optB88-vdW gives Ba2SrAg (space group P4/mmm) (remark: doubtful: it includes the strain energy of another functional's geometry) an energy of formation of -0.14 eV/atom.
hybrid DFT (HSE06) predicts that Na2Li2CaP2 (space group R-3m) has an energy of formation of -0.76 eV/atom.
hybrid DFT (HSE06) gives hexagonal HfSi$_{2}$ (space group P6$_{2}$22) an energy of formation of -0.50 eV/atom.
DFT (r2SCAN) predicts that Ni6Ga4AlSn (space group I4/mmm) has an energy of formation of -0.33 eV/atom.
MS1 gives ZrHfPt (space group P4/nmm) an energy of formation of -0.80 eV/atom.
MS1 predicts that orthorhombic AlGaCuTi (space group Pmmm) (remark: doubtful: it includes the strain energy of another functional's geometry) has an energy of formation of -0.44 eV/atom.
MACE-MPA-0 (machine-learned potential) predicts that trigonal Mg$_{3}$Cd$_{3}$S$_{5}$Te (space group P3m1) has an energy of formation of -0.97 eV/atom.
rSCAN predicts that tetragonal AlNi$_{2}$Pd (space group P4/mmm) (remark: doubtful: it includes the strain energy of another functional's geometry) has an energy of formation of -0.46 eV/atom.
PET-OMAD-S (machine-learned potential) gives trigonal Al$_{2}$In$_{4}$PSb$_{5}$ (space group P3m1) an energy of formation of -0.07 eV/atom.
WC gives Rb2PdCd2Cl8 (space group C2/m) an energy of formation of -1.34 eV/atom.
PBEsol+D3(BJ) gives Sr2As2O2S3 (space group C2/m) (remark: doubtful: it includes the strain energy of another functional's geometry) an energy of formation of -1.61 eV/atom.
DFT (LDA) gives monoclinic In$_{3}$Hg$_{2}$CdSb$_{3}$O$_{3}$ (space group Cm) (remark: doubtful: it includes the strain energy of another functional's geometry) an energy of formation of -0.37 eV/atom.